Simulation summary

Within rev-vdW-DF2, a neutral Ga vacancy (9-fold site) in Hf3Co2Ga4 (P3) (27-atom cell, from the pure elements) (remark: doubtful: it includes the strain energy of another functional's geometry) is found to have an E$_{form}$ of 1.57 eV.

Nb substituting for V in A15 V3Pd (Pm-3n) (1 in 24) was studied in PBEsol, where its density of states within about 0.4 eV of the Fermi energy equals 1.329 states/eV per atom.